First-principles data

[HSE06@PBE] MgZnNBr in No. 160: theoretical band gap = 2.43 eV